Task: estimate the r2SCAN-D4/SMD//B3LYP-D4 result for the aqueous cleavage of the Si-N bond of Si(NH2)2(OH)-NHSiH3 (a cluster model of silicon nitride) by HF (4 further explicit waters, etchant at 1 mol/L, an alternative to the lowest path found, associative path) (remark: this method missed its lab check; ωB97M-V's Si-N barriers are far below those from measured etch rates).
Answer: Gibbs energy barrier at 25 °C (largest rise from the reactants or any minimum reached first) 48.1 kJ/mol

Task: estimate the PBE0-D3(BJ)/SMD//B3LYP-D4 result for the aqueous cleavage of the Hf-O bond of Hf(OH)3-OTi(OH)3 (a cluster model of doped or mixed HfO2) by acid hydrolysis with H3O⁺ (3 further explicit waters, etchant at 1 mol/L, hydrolysis) (remark: this method missed its lab check; the metal has fewer neighbors than in many solids, so may react far more easily than its film; the metal may hold too few waters; ωB97M-V's barriers on metals are below measured ones; forms with a further bridge, which can be much lower, were left out).
Answer: Gibbs energy barrier at 25 °C (largest rise from the reactants or any minimum reached first) 72.7 kJ/mol and log10 of the Eyring rate per bond in s⁻¹ (25 °C, 1 mol/L of etchant) 0.1

Task: estimate the ωB97M-V/SMD//B3LYP-D4 result for the aqueous cleavage of the Si-O bond of Si(OH)3-OB(OH)3⁻ (a cluster model of borosilicate glass) by H3PO4 with H3O⁺ (3 further explicit waters, etchant at 1 mol/L, its parts already together, associative path) (remark: this method missed its lab check).
Answer: Gibbs energy barrier at 25 °C (largest rise from the reactants or any minimum reached first) 56.3 kJ/mol and log10 of the Eyring rate per bond in s⁻¹ (25 °C, 1 mol/L of preassociated etchant) 2.9

Task: estimate the LC-ωPBE-D3(BJ)/SMD//B3LYP-D4 result for Al-N bond breaking by OH⁻(aq) in AlN modeled as an Al(NH2)2(NH3)-NHAl(NH2)2(NH3) cluster (3 further explicit waters, etchant at 1 mol/L, hydrolysis) (remark: this method missed its lab check; a structure keeps a stray imaginary mode; the metal has fewer neighbors than in many solids, so may react far more easily than its film; the metal may hold too few waters; ωB97M-V's barriers on metals are below measured ones; forms with a further bridge, which can be much lower, were left out).
Answer: Gibbs energy barrier at 25 °C (largest rise from the reactants or any minimum reached first) 38.1 kJ/mol and log10 of the Eyring rate per bond in s⁻¹ (25 °C, 1 mol/L of etchant) 6.1

Task: estimate the r2SCAN-D4/SMD//B3LYP-D4 result for the aqueous GaF2(H2O)-OGa(OH)2(H2O) + HF + H3O⁺ reaction (Ga–O cleavage, Ga2O3 cluster model) (3 further explicit waters, etchant at 1 mol/L, its parts already together, an alternative to the lowest path found, a path on which the metal first binds the new group) (remark: this method missed its lab check; the metal has fewer neighbors than in many solids, so may react far more easily than its film; the metal may hold too few waters; ωB97M-V's barriers on metals are below measured ones; forms with a further bridge, which can be much lower, were left out).
Answer: Gibbs energy barrier at 25 °C (largest rise from the reactants or any minimum reached first) 46.7 kJ/mol

Task: estimate the LC-ωPBE-D3(BJ)/SMD//B3LYP-D4 result for Ge–O bond scission in Ge(OH)3-OGe(OH)3, a molecular model of GeO2, via acidic hydrolysis with H3O⁺ in water (2 further explicit waters, etchant at 1 mol/L, associative path) (remark: this method missed its lab check; probably too high, as the hydronium must stay beside the bond).
Answer: Gibbs energy barrier at 25 °C (largest rise from the reactants or any minimum reached first) 48.5 kJ/mol and log10 of the Eyring rate per bond in s⁻¹ (25 °C, 1 mol/L of etchant) 4.3

Q: What does LC-ωPBE-D3(BJ)/SMD//B3LYP-D4 give for the aqueous-phase scission of the Si-O linkage by H2F3⁻ in the Si(CH3)2(OH)-OSi(OH)3 cluster representing an organosilicate low-κ dielectric (3 further explicit waters, etchant at 1 mol/L, associative path) (remark: this method missed its lab check)?
A: The Gibbs energy barrier at 25 °C (largest rise from the reactants or any minimum reached first) is 74.8 kJ/mol and the log10 of the Eyring rate per bond in s⁻¹ (25 °C, 1 mol/L of etchant) is -0.3.

Task: estimate the ωB97M-V/C-PCM//B3LYP-D4 result for the aqueous cleavage of the Ge-O bond of Ge(SiH3)3-OH (a cluster model of SiGe) by H3PO4 (3 further explicit waters, etchant at 1 mol/L, direct path with no adduct) (remark: this method missed its lab check).
Answer: Gibbs energy barrier at 25 °C (largest rise from the reactants or any minimum reached first) 58.5 kJ/mol and log10 of the Eyring rate per bond in s⁻¹ (25 °C, 1 mol/L of etchant) 2.6

Task: estimate the PBE0-D3(BJ)/SMD//B3LYP-D4 result for the scission of the B–O bond in the borosilicate glass model cluster B(OH)2-OSi(OH)3 by aqueous HF2⁻ (no further explicit waters, etchant at 1 mol/L, associative path) (remark: this method missed its lab check; with so few waters the barrier may be far off).
Answer: Gibbs energy barrier at 25 °C (largest rise from the reactants or any minimum reached first) 60.4 kJ/mol and log10 of the Eyring rate per bond in s⁻¹ (25 °C, 1 mol/L of etchant) 2.2

Q: What does PBE0-D3(BJ)/SMD//B3LYP-D4 give for the aqueous cleavage of the Si-O bond of SiF3-OHf(OH)3 (a cluster model of a silicate of Hf) by OH⁻ (3 further explicit waters, etchant at 1 mol/L, an alternative to the lowest path found, associative path) (remark: this method missed its lab check; the metal has fewer neighbors than in many solids, so may react far more easily than its film; the metal may hold too few waters; forms with a further bridge, which can be much lower, were left out)?
A: The Gibbs energy barrier at 25 °C (largest rise from the reactants or any minimum reached first) is 59.4 kJ/mol.

Task: estimate the r2SCAN-D4/SMD//B3LYP-D4 result for the cleavage of the Ge-H bond of GeH2(GeH3)-H (a cluster model of germanium) by OH⁻ with N(CH3)4⁺ in aqueous solution (3 further explicit waters, etchant at 1 mol/L, its parts already together, an alternative to the lowest path found, direct path with no adduct) (remark: this method missed its lab check; ωB97M-V's barriers for Ge and SiGe are far above those from measured etch rates).
Answer: Gibbs energy barrier at 25 °C (largest rise from the reactants or any minimum reached first) 115.9 kJ/mol

Q: What does LC-ωPBE-D3(BJ)/SMD//B3LYP-D4 give for Si-Si bond oxidation by CH3CO3H with HF in aqueous solution, SiH(SiH3)F-SiH3 cluster model of silicon (3 further explicit waters, etchant at 1 mol/L, its parts already together, multistep oxidation) (remark: this method missed its lab check)?
A: The Gibbs energy barrier at 25 °C (largest rise from the reactants or any minimum reached first) is 96.5 kJ/mol and the log10 of the Eyring rate per bond in s⁻¹ (25 °C, 1 mol/L of preassociated etchant) is -4.1.

Task: estimate the LC-ωPBE-D3(BJ)/SMD//B3LYP-D4 result for the aqueous cleavage of the Si-N bond of SiF2-NH in the ring SiF2NH(SiH2NH)3 (a cluster model of silicon nitride) by F⁻ (3 further explicit waters, etchant at 1 mol/L, associative path) (remark: this method missed its lab check; ωB97M-V's Si-N barriers are far below those from measured etch rates).
Answer: Gibbs energy barrier at 25 °C (largest rise from the reactants or any minimum reached first, even off the path) 63.2 kJ/mol and log10 of the Eyring rate per bond in s⁻¹ (25 °C, 1 mol/L of etchant) 1.7

Task: estimate the ωB97M-V/SMD//B3LYP-D4 result for the aqueous cleavage of the Si-Si bond of SiH-Si at a corner of a ten-atom cage cut from silicon and capped with H, as on a (111) face (a cluster model of silicon) by acid hydrolysis with H3O⁺ (3 further explicit waters, etchant at 1 mol/L, an alternative to the lowest path found, dissociative path) (remark: this method missed its lab check; rough, as a constrained structure stands in for a saddle; probably too high, as the hydronium must stay beside the bond).
Answer: Gibbs energy barrier at 25 °C (largest rise from the reactants or any minimum reached first) 215.0 kJ/mol

Q: What does DLPNO-CCSD(T)/CBS//B3LYP-D4 plus ωB97M-V/SMD solvation give for the aqueous cleavage of the Si-N bond of SiF3-NHCH3 (a cluster model of SiCN) by water (3 further explicit waters, in pure water, associative path) (remark: this method missed its lab check; ωB97M-V's Si-N barriers are far below those from measured etch rates)?
A: The Gibbs energy barrier at 25 °C (largest rise from the reactants or any minimum reached first) is 48.9 kJ/mol and the log10 of the Eyring rate per bond in s⁻¹ (25 °C, in pure water) is 4.2.

Q: What does r2SCAN-D4/SMD//B3LYP-D4 give for the aqueous cleavage of the Ge-Si bond of GeH(SiH3)(OH)-SiH3 (a cluster model of SiGe) by OH⁻ with N(CH3)4⁺ (3 further explicit waters, etchant at 1 mol/L, its parts already together, direct path with no adduct) (remark: this method missed its lab check; ωB97M-V's barriers for Ge and SiGe are far above those from measured etch rates)?
A: The Gibbs energy barrier at 25 °C (largest rise from the reactants or any minimum reached first) is 90.6 kJ/mol and the log10 of the Eyring rate per bond in s⁻¹ (25 °C, 1 mol/L of preassociated etchant) is -3.1.